First-principles data

Li2ScInO4 (space group I-4m2), (100) surface, 10.6 Å film
functional: HSE06 hybrid DFT
computed band-gap energy: 3.97 eV

CrB-type CaSi (space group Cmcm), (100) surface, 9.0 Å film
functional: DFT (PBEsol)
density of electronic states g(E) within roughly 0.2 eV on either side of the Fermi level: 0.547 states/eV per atom

ordered Cd0.75Zn0.25Se0.25Te0.75 (space group R3m, #160), phosphorus-on-tellurium substitution (next to 1 Cd and 3 Zn), 1 in 12
functional: WC
computed width of the largest electronic gap close to E_F: 0.454 eV
computed gap between the highest occupied and lowest unoccupied levels: 0.000 eV

Ca4Si6BC (space group R3)
functional: DFT (PBE)
density of electronic states g(E) within roughly 0.4 eV on either side of the Fermi level: 0.247 states/eV per atom
ΔE_mix vs. R32 Ca2Si3C and R32 Ca2Si3B: -13.16 meV/atom

orthorhombic magnesium silicon nitride, neutral nitrogen vacancy (site 2 of 2), 32-atom cell, from the pure elements
functional: DFT (PBE)
remark: doubtful: it includes the strain energy of another functional's geometry
E_form: 5.46 eV

Sc2AlN3 (space group Immm)
functional: DFT (PBEsol)
unit cell dimension a: 3.061 Å
unit cell dimension b: 4.419 Å
unit cell dimension c: 9.158 Å
crystallographic density D_x: 4.261 g/cm³
mean nearest-neighbor separation: 2.126 Å
average distance from Al to its 6 nearest neighbors: 2.131 Å

ordered Cd0.5Zn0.5Se (space group P3m1, #156), (11-20) slab, 6.2 Å film
functional: PBEsol+D3(BJ)
VBM depth below vacuum: 5.87 eV

Zr3MoN4 (space group P-6m2, #187), (11-20) slab, 6.2 Å film
functional: r2SCAN meta-GGA
computed band-gap energy: 0.00 eV

Ti4Al2CN (space group P-3m1, #164)
functional: DFT (PBE)
unit cell dimension a: 3.033 Å
unit cell dimension c: 13.67 Å
crystallographic density D_x: 4.139 g/cm³
mean nearest-neighbor separation: 2.284 Å
minimum nearest-neighbour distance: 2.090 Å
observed: Ti2AlC0.5N0.5 (alloy, 211 MAX phase, P63/mmc): density = 4.2 g/cm³

WVSe2Te2 (space group P-6m2, #187)
functional: r2SCAN meta-GGA
density of electronic states g(E) within roughly 0.4 eV on either side of the Fermi level: 0.157 states/eV per atom
spin polarization near E_F: -18.41 %
max. atomic spin moment m_s: 1.199 Bohr magnetons

anti-CdCl2-type cesium oxide, nitrogen-on-oxygen substitution, 25% N
functional: revPBE+D3(BJ)
computed gap between the highest occupied and lowest unoccupied levels: 0.119 eV

Ti6AgAu (space group Fm-3m, #225), neutral titanium vacancy, 32-atom cell
functional: DFT (PBE)
average outward relaxation of the first-neighbor shell around the defect: -0.051 Å
maximum atomic displacement in the host lattice: 0.098 Å